Computed values

[HSE06] KFeO₆Cl in P312, under an applied pressure of 5 GPa: magnetic moment = 0.22 μB/atom
[rev-vdW-DF2] CrPSe₄ in C2/m: magnetic moment = 0.36 μB/atom